DFT results

Formula, Symmetry, Functional, Remark, Result
C4H6P10, P21/c, HSE06+D3(BJ), -, computed band gap 0.59 eV
Cs4CdZnSn2, C2/m, SG4, -, transverse wave speed c_T in a polycrystalline solid 1.039 km s⁻¹; Debye temperature from elastic wave velocities 98.65 K
LaPtGe2, Cmcm, DFT (r2SCAN), doubtful: it includes the strain energy of another functional's geometry, formation energy -1.01 eV per atom
Mo2Hf3C3N2, I4/mmm, SevenNet-0 (machine-learned potential), -, formation energy -0.91 eV per atom